BaMg(SO4)2 (R-3) / r2SCAN meta-GGA / linear pressure coefficient of Eg: 105 meV/GPa / calculated slope of Eg versus the natural logarithm of volume: -5.90 eV / calculated direct band gap deformation potential ∂Eg,dir/∂ln V: -5.47 eV / bulk modulus: 56.3 GPa